First-principles data

PBEsol ΔSCF on r²SCAN+rVV10 geometries predicts that an N atom (bonded to N, and to 2 Rh of the surface) of intact adsorbed N2O on pristine Rh(111) (coverage 1.01 per nm²) (remark: at best metastable, as a reacted form is lower) has a core-level N 1s binding energy (from the Fermi level, calibrated to one measured line) of 397.68 eV.